DFT results

Task: estimate the PBEsol ΔSCF on r2SCAN+rVV10 geometries result for a surface Si atom (bonded to 4 Si; 0.1 Å above the adsorbate-free surface's top heavy atom) beside reacted AlMe3 (split into C2H6Al (on Si) and CH3 (on Si)) on bare Si(111), with adatoms and rest atoms (2×2) (coverage 0.65 per nm²) (remark: its lab check passed, but had no case like this; the real surface's full reconstruction is left out; other products may be lower).
Answer: BE(Si 2p3/2) relative to E_vac of the surface prior to adsorption (single-line experimental calibration) 104.56 eV and silicon 2p3/2 core-electron binding energy shift (ΔCEBE) from the same level in the substrate 0.34 eV

Task: estimate the HSE06 ΔSCF on r2SCAN+rVV10 geometries result for a surface Si atom (bonded to 4 N; 0.6 Å below the adsorbate-free surface's top heavy atom) beside intact adsorbed aniline on pristine β-Si3N4(10-10) (surface coverage 0.76 nm⁻²) (remark: its lab check passed, but had no case like this; at best metastable, as a reacted form is lower; a bond of the surface opens).
Answer: BE(Si 2p3/2) relative to E_vac of the surface prior to adsorption (single-line experimental calibration) 108.54 eV and silicon 2p3/2 core-electron binding energy shift (ΔCEBE) from the same level in the substrate 1.11 eV

Q: What does r2SCAN ΔSCF on r2SCAN+rVV10 geometries give for a surface Si atom (bonded to Si and 2 Ge, and to S of the adsorbate; 0.7 Å below the adsorbate-free surface's top heavy atom) beside intact adsorbed H2S on bare Si0.5Ge0.5(100), with buckled dimers (p(2×2)) (coverage 0.82 per nm²) (remark: its lab check passed, but had no case like this; one random arrangement of the alloy; at best metastable, as a reacted form is lower)?
A: The BE(Si 2p3/2) relative to E_vac of the surface prior to adsorption (single-line experimental calibration) is 104.76 eV, the silicon 2p3/2 core-electron binding energy shift (ΔCEBE) from the same level in the substrate is 0.55 eV, the initial-state term of ΔEB(Si 2p3/2) relative to the substrate line is 0.45 eV and the final-state relaxation term in BE(Si 2p3/2) − BE(substrate Si 2p3/2) is 0.10 eV.

Q: What does PBEsol ΔSCF on r2SCAN+rVV10 geometries give for a Si atom (in H7NSi3; bonded to 2 H and N, and to O of the surface; one of 2 alike) of reacted trisilylamine (split into H8NSi3 (on Hf and O) and H (on Hf)) on bare m-HfO2(001) surface (surface coverage 0.95 nm⁻²) (remark: its lab check passed, but had no case like this; the surface is metastable, as it has a lower form; other products may be lower)?
A: The BE(Si 2p3/2) relative to E_vac of the surface prior to adsorption (single-line experimental calibration) is 106.83 eV.

Task: estimate the PBEsol ΔSCF on r2SCAN+rVV10 geometries result for a Si atom (bonded to 3 O and C) of intact adsorbed (3-aminopropyl)triethoxysilane on clean (0001) surface of ruthenium (surface coverage 0.63 nm⁻²) (remark: its lab check passed, but had no case like this).
Answer: Si 2p3/2 binding energy (referenced to the Fermi level, calibrated to one measured line) 102.45 eV